1. TiMoRu3Ni3 (P4mm, #99): HSEsol+SOC mean density of states in a window of roughly ±0.2 eV centred on EF 0.527 states/eV per atom
2. Pd3Bi (Pmmn, #59): DFT-HSE06 formation enthalpy -0.44 eV/atom
3. BeCdZn2Te4 (R3m): DFT-PBEsol lowest optical phonon frequency at Γ (imaginary shown as negative) 27.76 cm⁻¹
4. PtB3 (P-6m2, #187): PET-OMat-S (machine-learned potential) volume 8.9 Å³ per atom
5. GaAl3N2Sb2 (P3m1): DFT-HSE06 calculated band gap Eg 0.00 eV
6. PdNiSn (P4/nmm): r²SCAN-L formation enthalpy -0.28 eV/atom
7. barium bismuth oxide (R3, #146): MACE-MPA-0 (machine-learned potential) lowest optical phonon frequency at Γ (imaginary shown as negative) 84.37 cm⁻¹
8. CoRh2Pt (I-4m2, #119): HSEsol volume 13.5 Å³ per atom
9. Ba2HFCl2 (P-4m2, #115): DFT-PBEsol C33 59.00 GPa, C44 20.24 GPa, Poisson's ratio (Hill) 0.298, longitudinal wave velocity of the polycrystalline aggregate 3.945 km s⁻¹, transverse acoustic velocity vT in polycrystalline form 2.114 km s⁻¹, Debye temperature (elastic) 249.9 K
10. θ-Al2Cu (I4/mcm): DFT-PBEsol basal-plane resistivity due to electron-phonon scattering at 300 K 5.170 uOhm cm, ρph(300 K) along c 4.945 uOhm cm, λe-ph 0.377, 300 K electron mean free path 16.04 nm [experiment: resistivity 6 μΩ cm, resistivity 8 μΩ cm (body-centered tetragonal)]
11. calcium scandium oxide (Fd-3m, #227): SevenNet-l3i5+D3(BJ) (machine-learned potential) shear modulus (VRH average) 43.74 GPa, Young's modulus (Voigt–Reuss–Hill average) 118.0 GPa, C11 157.5 GPa, C12 115.5 GPa, C44 71.08 GPa, Poisson's ratio (Hill) 0.348
12. BaSrAg2Ga6 (Amm2, #38): SOGGA mean density of states in a window of roughly ±0.4 eV centred on EF 0.381 states/eV per atom, formation energy referenced to the I4mm phases of BaAgGa3 and SrAgGa3 0.294 meV/atom
13. TaCu3 (Fm-3m, #225): DFT-r2SCAN mass per unit volume 11.86 g/cm3, mean nearest-neighbour (NN) spacing 2.566 angstrom, lattice parameter a 5.926 angstrom, average nearest-neighbor distance at the 12-coordinate Cu site 2.699 angstrom
14. BiTlF6 (R-3), +2.4% biaxial strain in the (10-10) plane, other dimensions held: DFT-PBEsol low-frequency dielectric constant 9.4
15. Cd5Se3Te2 (R3m): DFT-PBEsol lowest optical phonon frequency at Γ (imaginary shown as negative) 20.83 cm⁻¹, Tr(κL)/3 at 300 K 4.019 W/(m K), phonon thermal conductivity κph in the plane normal to c at 300 K 4.234 W/(m K), lattice thermal conductivity (κxx + κyy + κzz)/3 at 300 K with one isotope per element 4.068 W/(m K)
16. carborundum (P-6m2, #187), -2% uniaxial strain along [0001]: HSE12 calculated Eg^dir 3.023 eV [experiment: unstrained SiC (cubic, F-43m): smallest direct gap 6.0 eV (300 K)]
17. cadmium tin diphosphide chalcopyrite: DFT-PBEsol (remark: without LO-TO splitting) highest Γ-point phonon frequency 339 cm⁻¹
18. NaIrTe2 (R3m, #160): DFT-PBEsol (remark: without LO-TO splitting) highest Γ-point phonon frequency 186 cm⁻¹
19. C40 VSi2 (P6222): DFT-HSE06 lowest optical phonon frequency at Γ (imaginary shown as negative) 167.5 cm⁻¹
20. Rh2PdAuNi4Ge4 (I4mm, #107), +1.6% biaxial strain in the (001) plane, other dimensions held: PET-OMAD-S (machine-learned potential) lowest optical phonon frequency at Γ (imaginary shown as negative) 61.95 cm⁻¹
21. rutile SnO2 (P42/mnm), -0.75% biaxial strain in the (100) plane: DFT-HSE06 (remark: without LO-TO splitting) highest Γ-point phonon frequency 781 cm⁻¹ [experiment: unstrained SnO2 (rutile, P42/mnm): highest zone-centre phonon 777 cm⁻¹ (single crystal, B2g mode)]
22. LiTaOsGe (F-43m, #216): DFT (LDA) formation enthalpy -0.38 eV/atom
23. Sr3Ca3Pt3Ag2Au (C2, #5), -1.2% biaxial strain in the (100) plane: rVV10 mean density of states in a window of roughly ±0.4 eV centred on EF 0.412 states/eV per atom
24. MgAgInTe3 (Cm): PET-OMat-S (machine-learned potential) formation enthalpy -0.48 eV/atom